Simulation summary

With r2SCAN, we obtain for the (2 0 1) surface plane of FeSi-type RhSn an E_surf of 1.18 J/m².
With r2SCAN, we obtain for KZnAlS3 [No. 9] an optical permittivity ε_opt of 4.16, a frequency of the lowest-lying optic mode at the zone centre of 59 1/cm and a highest zone-centre vibrational frequency including the LO shift of 526 1/cm.
Calculations on CuCd2GaS4 [No. 8] with r2SCAN yield a V/N of 21.9 Å³ per atom.
With r2SCAN, we obtain for the (1 1 0) surface plane of B2 MgAg [No. 221] a work function Φ of 4.09 eV.
Calculations on Ba2Ca2Sb2O [No. 139] with r2SCAN+rVV10 yield a ⟨ħω_LO⟩ of 25 meV and a total (electronic + ionic) dielectric constant used for polaron modeling of 19.7.
Calculations on Ti3B3N [No. 63] (spin-orbit: if heavy) with r2SCAN yield a phonon-limited resistivity at 300 K along the most conductive direction (r2SCAN, with any spin-orbit correction) of 30.77 μΩ-cm, a maximum-to-minimum directional resistivity ratio from r2SCAN with any spin-orbit coupling correction of 1.51, a phonon-limited resistivity at 77 K from the Ziman formula (r2SCAN, including any spin-orbit correction) of 2.47 μΩ-cm, a r2SCAN phonon-limited temperature coefficient of resistivity α at 300 K with any correction for spin-orbit coupling of 0.456 % per K, a Drude scattering time τ at 300 K of 15.0 fs and a Drude plasma frequency calculated with r2SCAN of 3.00 eV.
Calculations on In2SiTe [No. 122] (temperature: 300) with Boltzmann equation in PET-MAD, on a structure that the potential relaxed and DFT didn't yield an isotropic average of the lattice thermal conductivity κ_l at 300 K from MLP-based BTE calculations of 5.10 W/m·K, a MLIP-BTE lattice thermal conductivity κ_L in the best-conducting direction at 300 K of 5.33 W/m·K, a Boltzmann-transport lattice thermal conductivity κ_l along the poorest-conducting direction at 300 K from a machine-learned force field of 4.65 W/m·K, a MLIP-based Boltzmann-transport lattice thermal conductivity anisotropy (highest/lowest direction) at 300 K of 1.15, an isotropic average of κ_l at 300 K in the absence of isotopic disorder (MLFF-based Boltzmann transport calculation) of 5.17 W/m·K and a mean frequency-normalised phonon linewidth at 300 K from MLIP-based Boltzmann transport of 0.80 %.
With Boltzmann equation in r2SCAN, we obtain for ZnSiCO [No. 160] (temperature: 300, grain: 20) an orientation-averaged phonon thermal conductivity at 300 K from r²SCAN Boltzmann transport calculations of 34.78 W/m·K, a κ_lat along the lowest-conductivity axis (T = 300 K, BTE, r²SCAN) of 31.89 W/m·K, a highest-to-lowest directional ratio of lattice thermal conductivity κ_l at 300 K obtained by solving the BTE with r2SCAN force constants of 1.14, a r2SCAN BTE mode-averaged phonon linewidth normalized by frequency at 300 K of 0.78 %, a r2SCAN BTE coherent share of κ_lat at 300 K of 0.78 % and a r2SCAN orientationally averaged lattice thermal conductivity κ_lat for 20 nm grains at 300 K of 10.0 W/m·K.